Simulation summary

- InTi₄N₃ (space group P6₃/mmc): DFT-r2SCAN enthalpy of formation -1.58 eV/atom
- MgTlAs (space group F-43m): r2SCAN+rVV10 enthalpy of formation -0.15 eV/atom